Calculated properties

[HSE06] SrB2C2 in I4/mcm, on the lattice of CaB2C2: theoretical smallest direct gap = 1.523 eV